Crystal; Case; Theory; Remark; Result
gas-phase reaction Nb(NtBu)H(NEt2)2 → Nb(NtBu)(NEt2) + HNEt2; -; PBE0-D3(BJ); -; "absolute value of the TS imaginary frequency 1120 cm-1; r‡(Nb···H), breaking 1.922 angstrom; r‡(Nb···N), breaking 2.102 angstrom; d(N-H) of the forming bond in the transition state 1.281 angstrom"
gas-phase reaction P(NMe2)3 + HF → PF(NMe2)2 + HNMe2; -; PBE0-D3(BJ); -; "absolute value of the TS imaginary frequency 127 cm-1; r‡(F···H), breaking 1.982 angstrom; r‡(P···N), breaking 2.371 angstrom; d(N-H) of the forming bond in the transition state 1.011 angstrom; d(P-F) of the forming bond in the transition state 1.795 angstrom"
gas-phase reaction TiCp2HMe → TiCp2 + CH4; -; PBE0-D3(BJ); -; "absolute value of the TS imaginary frequency 875 cm-1; r‡(Ti···H), breaking 1.685 angstrom; r‡(Ti···C), breaking 2.201 angstrom; d(C-H) of the forming bond in the transition state 1.456 angstrom"
the gas-phase reaction Pb(OMe)2 → PbH(OMe) + HCHO; -; ωB97M-V; -; "absolute value of the TS imaginary frequency 265 cm-1; r‡(C···H), breaking 1.973 angstrom; r‡(Pb···O), breaking 2.471 angstrom; d(Pb-H) of the forming bond in the transition state 1.929 angstrom"
gas-phase reaction MoO2Br2 + H2 → MoO2HBr + HBr; -; PBE0-D3(BJ); -; "absolute value of the TS imaginary frequency 173 cm-1; H···H separation in the TS geometry for the bond undergoing cleavage 1.231 angstrom; r‡(Mo···Br), breaking 2.974 angstrom; d(Br-H) of the forming bond in the transition state 1.534 angstrom; d(Mo-H) of the forming bond in the transition state 1.772 angstrom"
gas-phase reaction GeCl3(OMe) → GeHCl3 + HCHO; -; PBE0-D3(BJ); -; "absolute value of the TS imaginary frequency 644 cm-1; r‡(C···H), breaking 1.487 angstrom; r‡(Ge···O), breaking 2.106 angstrom; d(Ge-H) of the forming bond in the transition state 1.663 angstrom"
gas-phase reaction Cu(OtBu) → Cu(OH) + Me2C=CH2; -; PBE0-D3(BJ); -; "absolute value of the TS imaginary frequency 1634 cm-1; r‡(C···H), breaking 1.569 angstrom; r‡(O···C), breaking 1.544 angstrom; d(O-H) of the forming bond in the transition state 1.110 angstrom"
the gas-phase reaction Rh(EtCp)(cod) → Rh(CH3)(cod) + cyclo[C(CH2)CHCHCHCH]; cod: 1,5-cyclooctadiene; PBE0-D3(BJ); a bond opens before this saddle, over an unknown barrier; "transition-state imaginary frequency, given as a positive number 369 cm-1; C–C separation in the transition state of the bond undergoing scission 2.01 angstrom; d(Rh–C) at the transition state for the bond being cleaved 2.928 angstrom; Rh–C distance in the transition state, forming bond 2.264 angstrom"
gas-phase reaction Co(iPr-amd)2 + HF → CoF(iPr-amd) + HiPr-amd; iPr-amd: N,N'-diisopropylacetamidinato; PBE0-D3(BJ); -; "absolute value of the TS imaginary frequency 77 cm-1; r‡(F···H), breaking 1.018 angstrom; r‡(Co···N), breaking 2.188 angstrom; d(N-H) of the forming bond in the transition state 1.462 angstrom; d(Co-F) of the forming bond in the transition state 2.464 angstrom"
gas-phase reaction SiH3(iPr) → SiH2 + C3H8; -; PBE0-D3(BJ); -; "absolute value of the TS imaginary frequency 1137 cm-1; r‡(Si···H), breaking 1.491 angstrom; r‡(Si···C), breaking 2.298 angstrom; d(C-H) of the forming bond in the transition state 1.593 angstrom"
the gas-phase reaction PBr3 + H2O → PBr2(OH) + HBr; -; PBE0-D3(BJ); -; "absolute value of the TS imaginary frequency 339 cm-1; r‡(O···H), breaking 1.060 angstrom; r‡(P···Br), breaking 3.192 angstrom; d(Br-H) of the forming bond in the transition state 1.859 angstrom; d(P-O) of the forming bond in the transition state 2.000 angstrom"
gas-phase reaction Se(vinyl)2 → SeH(vinyl) + C2H2; -; ωB97M-V; -; "absolute value of the TS imaginary frequency 981 cm-1; r‡(C···H), breaking 1.308 angstrom; r‡(Se···C), breaking 2.678 angstrom; d(Se-H) of the forming bond in the transition state 1.808 angstrom"